Calculated properties

titanium disilicide (Fddd), chemical (antisite) disorder, LRO parameter 0.89, ordered = 1, random = 0, no phonons, orientation-averaged
functional: LDA + Kubo-Greenwood on PBEsol geometries
remark: not checked against measurements
residual resistivity: 101 μΩ cm